Computed values

compound & space group & system & theory & remark & result \\
\hline
3C-CSi & #216 & Mg substituting for Si, spin-polarized, total moment 2 μB at charge state 0 and 1 μB at charge state -1 & HSE06 + one-dimensional multiphonon theory & from an extrapolated curve; other routes probably dominate; such values missed their lab check badly, and real capture can be far faster & direct multiphonon capture cross-section at 300 K (electron capture at charge 0) 3.8e-21 cm²; direct multiphonon capture cross-section at 150 K (electron capture at charge 0) 1.9e-21 cm²; direct multiphonon capture cross-section at 450 K (electron capture at charge 0) 1e-20 cm²; direct multiphonon capture coefficient at 300 K (electron capture at charge 0) 7.9e-14 cm³/s; activation energy of the capture cross-section near 300 K (electron capture at charge 0) 0.05 eV; direct multiphonon capture cross-section at 300 K (hole capture at charge -1) 5.6e-15 cm² \\
Cu2O & Pn-3m & N on O's site, net spin 2 μB at charge +1 and 1 μB at charge 0 & HSE06 + one-dimensional multiphonon theory & such values missed their lab check badly, and real capture can be far faster & direct multiphonon capture cross-section at 300 K (hole capture at charge 0) 1.4e-15 cm²; direct multiphonon capture cross-section at 150 K (hole capture at charge 0) 2.4e-15 cm²; direct multiphonon capture cross-section at 450 K (hole capture at charge 0) 1.1e-15 cm²; direct multiphonon capture coefficient at 300 K (hole capture at charge 0) 1.2e-08 cm³/s; activation energy of the capture cross-section near 300 K (hole capture at charge 0) -0.02 eV \\
rutile O2Sn & #136 & Cu substituting for Sn, spin-polarized, total moment 2 μB at charge state -1 and 1 μB at charge state -2 & HSE06 + one-dimensional multiphonon theory & depends on where the coupling is taken; such values missed their lab check badly, and real capture can be far faster & direct multiphonon capture cross-section at 300 K (electron capture at charge -1) 4.1e-21 cm²; direct multiphonon capture cross-section at 150 K (electron capture at charge -1) 1.5e-21 cm²; direct multiphonon capture cross-section at 450 K (electron capture at charge -1) 6.5e-21 cm²; direct multiphonon capture coefficient at 300 K (electron capture at charge -1) 9.9e-14 cm³/s; activation energy of the capture cross-section near 300 K (electron capture at charge -1) 0.03 eV \\
wurtzite GaN & #186 & Mn substituting for Ga adjacent to S substituting for N, total magnetic moment 4 μB for q = +1 and 5 μB for q = 0, metastable configuration at q = +1 & r²SCAN + one-dimensional multiphonon theory with HSE06 coupling & the carrier changes its orbital on the way; from an extrapolated curve; such values missed their lab check badly, and real capture can be far faster & direct multiphonon capture cross-section at 300 K (hole capture at charge 0) 5.7e-15 cm² \\
α-Al2O3 & - & interstitial W atom, spin-polarized, total moment 2 μB at charge state +2 and 1 μB at charge state +1 & DD-r²SCAN + one-dimensional multiphonon theory with HSE06 coupling & from an extrapolated curve; other routes probably dominate; depends on where the coupling is taken; such values missed their lab check badly, and real capture can be far faster & direct multiphonon capture cross-section at 300 K (electron capture at charge +2) 8e-22 cm² \\
anatase O2Ti & #141 & Bi substituting for Ti, spin-polarized, total moment 0 μB at charge state +1 and 1 μB at charge state 0 & r²SCAN + one-dimensional multiphonon theory with HSE06 coupling & one charge is never the lowest (negative U); the carrier changes its orbital on the way; other routes probably dominate; such values missed their lab check badly, and real capture can be far faster & direct multiphonon capture cross-section at 300 K (electron capture at charge +1) 2.3e-20 cm² \\
HfZrO4 & Pc & Y on Zr's site, net spin 1 μB at charge 0 and 0 μB at charge -1 & r²SCAN + one-dimensional multiphonon theory with HSE06 coupling & the same atoms are lower as another defect; the host also self-traps holes; from an extrapolated curve; such values missed their lab check badly, and real capture can be far faster & direct multiphonon capture cross-section at 300 K (hole capture at charge -1) 3.9e-16 cm² \\
diamond cubic Si & #227 & Zn substitutional adjacent to an interstitial F atom, spin-polarized, total moment 2 μB at charge state +1 and 1 μB at charge state 0 & DD-r²SCAN + one-dimensional multiphonon theory with HSE06 coupling & the spin is unsure; the carrier changes its orbital on the way; from an extrapolated curve; such values missed their lab check badly, and real capture can be far faster & direct multiphonon capture cross-section at 300 K (hole capture at charge 0) 1.1e-14 cm² \\
B4 OZn & - & F substituting for O adjacent to the Zn vacancy, spin-polarized, total moment 2 μB at charge state +1 and 1 μB at charge state 0 & r²SCAN + one-dimensional multiphonon theory with HSE06 coupling & one charge would lose its carrier to a band; depends on the cell's size; from an extrapolated curve; other routes probably dominate; such values missed their lab check badly, and real capture can be far faster & direct multiphonon capture cross-section at 300 K (electron capture at charge +1) 5.3e-24 cm² \\
zinc-blende GaP & F-43m & vacancy of P, net spin 1 μB at charge 0 and 0 μB at charge -1 & HSE06 + one-dimensional multiphonon theory & one charge is never the lowest (negative U); from an extrapolated curve; such values missed their lab check badly, and real capture can be far faster & direct multiphonon capture cross-section at 300 K (electron capture at charge 0) 4.5e-18 cm²; direct multiphonon capture cross-section at 150 K (electron capture at charge 0) 2.2e-20 cm²; direct multiphonon capture cross-section at 450 K (electron capture at charge 0) 3e-17 cm²; direct multiphonon capture coefficient at 300 K (electron capture at charge 0) 8.6e-11 cm³/s; activation energy of the capture cross-section near 300 K (electron capture at charge 0) 0.15 eV \\
cubic Y2O3 & Ia-3 & Hf on Y's site, on the Y site with 6 O neighbours at a mean 2.28 Å, net spin 1 μB at charge 0 and 0 μB at charge -1, in a metastable form at charge -1 & r²SCAN + one-dimensional multiphonon theory with HSE06 coupling & a lower electronic state was found; one charge would lose its carrier to a band; such values missed their lab check badly, and real capture can be far faster & direct multiphonon capture cross-section at 300 K (electron capture at charge 0) 2.9e-18 cm² \\
beta-Ga2O3 & C2/m & C on O's site next to a vacancy of O, on the O site with 4 Ga neighbours at a mean 2.01 Å and the O site with 3 Ga neighbours at a mean 1.87 Å, net spin 1 μB at charge -1 and 0 μB at charge -2, in a metastable form at charge -1 & HISS + one-dimensional multiphonon theory with HSE06 coupling & one charge is never the lowest (negative U); such values missed their lab check badly, and real capture can be far faster & direct multiphonon capture cross-section at 300 K (electron capture at charge -1) 4.9e-18 cm² \\
m-HfO2 & - & C substituting for O adjacent to Sn substituting for Hf, on O bonded to 4 Hf at 2.20 Å on average, magnetization 1 μB per cell at charge -1 and 0 μB per cell at charge -2 & r²SCAN + one-dimensional multiphonon theory with HSE06 coupling & one charge is never the lowest (negative U); such values missed their lab check badly, and real capture can be far faster & direct multiphonon capture cross-section at 300 K (electron capture at charge -1) 9.4e-22 cm² \\
GaInO4Zn & #10 & gallium–oxygen divacancy, ordered-cation cell, O site, neighbours 2 Ga + 2 Zn, d_avg = 1.99 Å, M = 1 μB (q = +2), M = 2 μB (q = +1), metastable at q = +2 & HSE06 + one-dimensional multiphonon theory & may be a broken-symmetry spin state; one charge is never the lowest (negative U); the carrier's state changes on the way, so the curve is extrapolated; from an extrapolated curve; other routes probably dominate; such values missed their lab check badly, and real capture can be far faster & direct multiphonon capture cross-section at 300 K (electron capture at charge +2) 2.1e-22 cm²; direct multiphonon capture cross-section at 150 K (electron capture at charge +2) 5.1e-24 cm²; direct multiphonon capture cross-section at 450 K (electron capture at charge +2) 6.7e-21 cm²; direct multiphonon capture coefficient at 300 K (electron capture at charge +2) 5e-15 cm³/s; activation energy of the capture cross-section near 300 K (electron capture at charge +2) 0.20 eV \\
HfSiO4 & I41/amd & Sn on Hf's site, net spin 1 μB at charge +1 and 0 μB at charge 0 & HSE06 + one-dimensional multiphonon theory & from an extrapolated curve; such values missed their lab check badly, and real capture can be far faster & direct multiphonon capture cross-section at 300 K (hole capture at charge 0) 1.3e-18 cm²; direct multiphonon capture cross-section at 150 K (hole capture at charge 0) 1.2e-21 cm²; direct multiphonon capture cross-section at 450 K (hole capture at charge 0) 2e-17 cm²; direct multiphonon capture coefficient at 300 K (hole capture at charge 0) 7.7e-12 cm³/s; activation energy of the capture cross-section near 300 K (hole capture at charge 0) 0.21 eV \\
CuAu-type In0.5Ga0.5As & - & Rh substituting for Ga, spin-polarized, total moment 1 μB at charge state +1 and 2 μB at charge state 0 & HSE06 + one-dimensional multiphonon theory & the spin is unsure; other routes probably dominate; depends on where the coupling is taken; such values missed their lab check badly, and real capture can be far faster & direct multiphonon capture cross-section at 300 K (electron capture at charge +1) 8e-22 cm²; direct multiphonon capture cross-section at 150 K (electron capture at charge +1) 1.4e-22 cm²; direct multiphonon capture cross-section at 450 K (electron capture at charge +1) 1.5e-21 cm²; direct multiphonon capture coefficient at 300 K (electron capture at charge +1) 4.8e-14 cm³/s; activation energy of the capture cross-section near 300 K (electron capture at charge +1) 0.05 eV \\
monoclinic O2Zr & - & Mg substituting for Zr, spin-polarized, total moment 1 μB at charge state -1 and 0 μB at charge state -2 & HISS + one-dimensional multiphonon theory with HSE06 coupling & one charge is never the lowest (negative U); the host also self-traps holes; from an extrapolated curve; near or past the s-wave limit, so it only shows fast capture; such values missed their lab check badly, and real capture can be far faster & direct multiphonon capture cross-section at 300 K (hole capture at charge -2) 2.7e-12 cm² \\
w-AlN & - & C substituting for N adjacent to the Al vacancy, spin-polarized, total moment 1 μB at charge state +3 and 0 μB at charge state +2 & HSE06 + one-dimensional multiphonon theory & it has rearranged away from the named sites; the same atoms are lower as another defect; an unsure charge correction; the carrier moves to other atoms on the way, and a lower barrier may exist; the repulsion is overstated; such values missed their lab check badly, and real capture can be far faster & direct multiphonon capture cross-section at 300 K (hole capture at charge +2) 9.7e-21 cm²; direct multiphonon capture cross-section at 150 K (hole capture at charge +2) 2.3e-22 cm²; direct multiphonon capture cross-section at 450 K (hole capture at charge +2) 5.4e-20 cm²; direct multiphonon capture coefficient at 300 K (hole capture at charge +2) 9e-14 cm³/s; activation energy of the capture cross-section near 300 K (hole capture at charge +2) 0.12 eV \\
β-N4Si3 & #176 & Si-on-N antisite defect adjacent to an interstitial H atom, N site with Si coordination number 3 and average bond distance 1.74 Å, supercell moment 1 μB for charge -1, 0 μB for charge -2, metastable atomic arrangement for charge -2 & DD-r²SCAN + one-dimensional multiphonon theory with HSE06 coupling & one charge is never the lowest (negative U); the pair isn't bound at some charges; depends on where the coupling is taken; such values missed their lab check badly, and real capture can be far faster & direct multiphonon capture cross-section at 300 K (electron capture at charge -1) 9.5e-19 cm² \\
zincblende CdTe & - & Mo substituting for Cd, spin-polarized, total moment 2 μB at charge state +2 and 3 μB at charge state +1 & DD-r²SCAN + one-dimensional multiphonon theory with HSE06 coupling & from an extrapolated curve; such values missed their lab check badly, and real capture can be far faster & direct multiphonon capture cross-section at 300 K (hole capture at charge +1) 4.6e-16 cm² \\
rutile GeO2 & #136 & Ir substituting for Ge, spin-polarized, total moment 2 μB at charge state +1 and 1 μB at charge state 0 & r²SCAN + one-dimensional multiphonon theory with HSE06 coupling & other routes probably dominate; such values missed their lab check badly, and real capture can be far faster & direct multiphonon capture cross-section at 300 K (electron capture at charge +1) 6.7e-24 cm² \\
BN & #216 & Ti substituting for B, spin-polarized, total moment 0 μB at charge state +1 and 1 μB at charge state 0 & r²SCAN + one-dimensional multiphonon theory with HSE06 coupling & from an extrapolated curve; other routes probably dominate; such values missed their lab check badly, and real capture can be far faster & direct multiphonon capture cross-section at 300 K (electron capture at charge +1) 3.8e-21 cm² \\
tetragonal O3SrTi & #140 & Tc substituting for Ti, spin-polarized, total moment 0 μB at charge state +3 and 1 μB at charge state +2 & r²SCAN + one-dimensional multiphonon theory with HSE06 coupling & depends on the cell's size; may include a distortion of the host itself; other routes probably dominate; such values missed their lab check badly, and real capture can be far faster & direct multiphonon capture cross-section at 300 K (hole capture at charge +2) 2.1e-17 cm² \\
alpha-quartz SiO2 & P3221 & interstitial B, net spin 0 μB at charge +1 and 1 μB at charge 0, in a metastable form at charge 0 & r²SCAN + one-dimensional multiphonon theory with HSE06 coupling & one charge is never the lowest (negative U); from an extrapolated curve; such values missed their lab check badly, and real capture can be far faster & direct multiphonon capture cross-section at 300 K (electron capture at charge +1) 1.3e-14 cm² \\
zincblende InP & - & Ge substituting for P, spin-polarized, total moment 1 μB at charge state 0 and 0 μB at charge state -1 & r²SCAN + one-dimensional multiphonon theory with HSE06 coupling & from an extrapolated curve; near or past the s-wave limit, so it only shows fast capture; such values missed their lab check badly, and real capture can be far faster & direct multiphonon capture cross-section at 300 K (hole capture at charge -1) 3e-13 cm² \\
hexagonal La2O3 & #164 & Co substituting for La, spin-polarized, total moment 5 μB at charge state +3 and 6 μB at charge state +2 & r²SCAN + one-dimensional multiphonon theory with HSE06 coupling & the same atoms are lower as another defect; may be a broken-symmetry spin state; the spin is unsure; one charge would lose its carrier to a band; the host also self-traps holes; from an extrapolated curve; such values missed their lab check badly, and real capture can be far faster & direct multiphonon capture cross-section at 300 K (hole capture at charge +2) 2.5e-22 cm² \\
bixbyite In2O3 & - & Mg substituting for In adjacent to the O vacancy, In site with O coordination number 6 and average bond distance 2.19 Å, supercell moment 1 μB for charge +2, 0 μB for charge +1, metastable atomic arrangement for charge +1 & DD-r²SCAN + one-dimensional multiphonon theory with HSE06 coupling & the host also self-traps holes; from an extrapolated curve; the repulsion is overstated; such values missed their lab check badly, and real capture can be far faster & direct multiphonon capture cross-section at 300 K (hole capture at charge +1) 1.7e-20 cm² \\
ZB AsGa & - & Te substituting for As adjacent to the Ga vacancy, spin-polarized, total moment 1 μB at charge state -1 and 0 μB at charge state -2 & r²SCAN + one-dimensional multiphonon theory with HSE06 coupling & depends on the cell's size; from an extrapolated curve; other routes probably dominate; such values missed their lab check badly, and real capture can be far faster & direct multiphonon capture cross-section at 300 K (hole capture at charge -2) 1.4e-16 cm² \\
zincblende SZn & #216 & S-on-Zn antisite defect, spin-polarized, total moment 1 μB at charge state +1 and 0 μB at charge state 0 & r²SCAN + one-dimensional multiphonon theory with HSE06 coupling & the carrier changes its orbital on the way; one vibration describes it poorly; from an extrapolated curve; such values missed their lab check badly, and real capture can be far faster & direct multiphonon capture cross-section at 300 K (hole capture at charge 0) 6.1e-15 cm² \\
CaF2 & Fm-3m & interstitial F, net spin 1 μB at charge 0 and 0 μB at charge -1 & DD-r²SCAN + one-dimensional multiphonon theory with HSE06 coupling & from an extrapolated curve; such values missed their lab check badly, and real capture can be far faster & direct multiphonon capture cross-section at 300 K (hole capture at charge -1) 2.6e-18 cm² \\